DFT results

1. amorphous 3:2:1 indium-gallium-zinc oxide, O atom (bonded to 1 In and 2 Ga; 2.71 Å from the defect) at an O vacancy with one H 2.3 Å away (charge -1; as H on metal; the missing O was bonded to 2 In and 2 Ga; the metals nearest to the vacant site are In at 1.8 Å, Ga at 2.2 Å, In at 2.4 Å, Ga at 2.4 Å and In at 2.8 Å): HSE06 on r²SCAN geometries (remark: such values missed their lab check; a learned potential made the glass; metals trap two of the electrons, and in HSE06 such forms are almost never as stable as charge +1) oxygen-17 quadrupolar coupling C_Q 5.51 MHz